## MnAsS₄ [C2/m, No. 12]
r2SCAN+rVV10 results
highest phonon frequency: 388 cm-1
mean phonon frequency: 234 cm-1
Debye temperature of the mean phonon frequency: 450 K
widest phonon gap: 0 cm-1
zero point energy: 43.6 meV/atom
isochoric specific heat at 298 K: 0.517 J/(g K)

## ScMo₂O₇F [P2/c, No. 13]
r2SCAN results
highest phonon frequency: 1023 cm-1
highest longitudinal phonon frequency at gamma: 1000 cm-1
mean phonon frequency: 393 cm-1
Debye temperature of the mean phonon frequency: 753 K
widest phonon gap: 14 cm-1
zero point energy: 73.0 meV/atom